Simulation summary

crystal; case; method; remark; passivation reaction energy (negative if exothermic) exchanging atoms with trigonal Se and grey As (Fermi level at mid-gap of GaAs) [eV]
As dangling bond (backed by two Ga) with Se in place of the As near the interface of Al2O3 on As-terminated GaAs(001); d = 0.7 Å into GaAs, interface 1: upper As-term. GaAs(001)/Al₂O₃; HSE06 hybrid DFT; "one site in one model; not checked against measurements"; -0.99